DFT results

Q: What does hybrid DFT (HSE06) give for CdZn4Se5 in R3m (-0.75% biaxial strain in the (0001) plane)?
A: The volume is 24.0 Å³/atom.

Task: estimate the DFT (r2SCAN) result for cubic Cs2NaAlCl6 in Fm-3m, no. 225.
Answer: volume 27.1 Å³/atom

Q: What does r2SCAN+rVV10 give for rhombohedral Ge2TiNbO6 in R3, no. 146?
A: The volume is 14.1 Å³/atom.

Task: estimate the LAK result for tetragonal Pd2AuZn3 in P4/mmm, no. 123 (at p = 2.5 GPa).
Answer: volume 15.3 Å³/atom

Q: What does r2SCAN50 give for cubic LiYPdSi in F-43m, no. 216?
A: The volume is 16.3 Å³/atom.

Task: estimate the SCAN+rVV10 result for orthorhombic CdPbGeO4 in Pmc2_1, no. 26.
Answer: volume 13.8 Å³/atom

Q: What does MACE-MPA-0 (machine-learned potential) give for Sc3Pd2Ni in P4/mmm (-2% uniaxial strain along [110])?
A: The volume is 17.3 Å³/atom.

Task: estimate the vdW-DF-cx result for rhombohedral CuCNSe in R3m, no. 160.
Answer: volume 20.1 Å³/atom